First-principles data

NaCa2Rh2H9 [P-3m1] by DFT (r2SCAN) -> r2SCAN square-wire resistivity ρ (w = 8 nm, T = 300 K) 57.4 micro-ohm cm
LaAcAl₂O₆ [P4/mmm] by DFT (r2SCAN) -> heat of formation -3.60 eV atom⁻¹
InGe7 [P-43m] by DFT (PBEsol) -> electron-phonon-coupling-weighted log-average phonon energy 11.9 meV, intrinsic London penetration depth 62 nm, superconducting coherence length in the clean limit 328 nm, superconducting gap variation over the Fermi surface 18 %, electron–phonon coupling constant times mean square phonon energy 191 meV²
LuFeB₂ [Pnma] by DFT (r2SCAN) -> square root of the Fermi-surface average of v_F² 1.25 10⁵ m/s
Li2MgH4 [Imma] by DD-RSH-CAM -> calculated energy band gap 5.45 eV
La₃Y₂N [P6₃/mmc] by DFT (r2SCAN) -> average volume per atom 28.5 A^3/atom
magnesium orthotitanate (Mg₂TiO₄) [R3m] by r2SCAN, for one domain at 0 K -> abs(d_33) 1.6 pC/N
Ti₂W [I4/mmm] by BEEF-vdW -> density ρ 9.29 g/cm^3, N(E_F) 1.82 per eV per atom
Li₅In₂Al₂ [P3̄m1] by DFT (r2SCAN) -> phonon-limited resistivity at room temperature along the most conductive direction (r2SCAN) 10.64 micro-ohm cm
Ac₂O₂Te [I4/mmm], temperature: 300, bands: hse06, carriers: holes, doping: 19 by r2SCAN's bands fitted to HSE06's (with spin-orbit coupling) -> band-gap energy of the bands employed, from HSE06 with spin-orbit coupling (SOC) 2.63 eV
sodium peroxide (Na₂O₂) [P6̄2m] by hybrid DFT (HSE06) -> net spin moment 0.00 Bohr magnetons per atom
Ta₂O₃I₄ [C2/m] by r2SCAN+rVV10 -> net spin moment 0.00 Bohr magnetons per atom